When Pd2AuSn (space group Fm-3m) is calculated with DFT (LDA), the volume is 16.2 Å³ per atom.

We ran DFT (r2SCAN) on Ba4Hg2BiAsSb2 (space group Pm) and found that its volume is 37.0 Å³ per atom.

When Ti2RhPtIn2 (space group P-6m2) is calculated with DFT (PBEsol), the volume is 16.6 Å³ per atom.

When Y2AgCu3 (space group P4mm) is calculated with PET-OMat-S (machine-learned potential), the volume is 18.7 Å³ per atom.

We ran SCAN+rVV10 on wurtzite BeTe (space group P63mc) (under biaxial strain of +2.4% in the (0001) plane) and found that its volume is 23.2 Å³ per atom.

When LaCuAlSi2 (space group I4mm) is calculated with PET-OMat-S (machine-learned potential), the volume is 18.5 Å³ per atom.

We ran DFT (PBEsol) on Sc4C3 (space group I-43d) and found that its volume is 13.0 Å³ per atom.

When Ir2ZnAl (space group I4/mmm) is calculated with N12, the volume is 13.4 Å³ per atom.

We ran hybrid DFT (HSE06) on ordered Mg0.25Hg0.75Te (space group P-43m) and found that its volume is 35.0 Å³ per atom.

When Zr2Ir3Cd2 (space group R-3m) (under uniaxial strain of +2.4% in the [1-100] direction) is calculated with PET-OMat-S (machine-learned potential), the volume is 19.4 Å³ per atom.

We ran DFT (PBEsol) on W2TaMo3 (space group P2/m) and found that its volume is 15.8 Å³ per atom.

When MgInGaO4 (space group R3m) (under biaxial strain of -1% in the (0001) plane) is calculated with DFT (r2SCAN), the volume is 11.5 Å³ per atom.

When In2Ga3AlN6 (space group P3m1) is calculated with DFT (PBEsol), the volume is 12.5 Å³ per atom.

We ran DFT (r2SCAN) on LaY3Ag4Te8 (space group P1) and found that its volume is 30.8 Å³ per atom.

We ran r2SCAN+SOC on W2NbIr (space group P42/mmc) and found that its volume is 16.0 Å³ per atom.

When low-temperature orthorhombic NaCN (space group Pmmn) is calculated with hybrid DFT (HSE06), the volume is 16.2 Å³ per atom.

We ran DFT (PBEsol) on Ag2HgGeSe4 (space group I-42m) and found that its volume is 21.6 Å³ per atom.

We ran PET-OMat-S (machine-learned potential) on WMoTaC3 (space group P-6) and found that its volume is 10.8 Å³ per atom.

When Mg3SSe2 (space group Immm) is calculated with DFT (PBEsol), the volume is 19.3 Å³ per atom.

When AcAgOSe (space group P4/nmm) (under biaxial strain of +0.5% in the (110) plane) is calculated with DFT (PBEsol), the volume is 20.5 Å³ per atom.

We ran DFT (r2SCAN) on Pd5AuCu2 (space group I4/mmm) and found that its volume is 14.5 Å³ per atom.

When Hf3ZrC2N2 (space group Pmm2) is calculated with MACE-MPA-0 (machine-learned potential), the volume is 12.2 Å³ per atom.

We ran DFT (r2SCAN) on BaSr2CaZn (space group P4/mmm) and found that its volume is 47.9 Å³ per atom.

We ran DFT (PBEsol) on AlGaN2 (space group R3m) (-1.6% biaxial strain in the (0001) plane) and found that its volume is 10.7 Å³ per atom.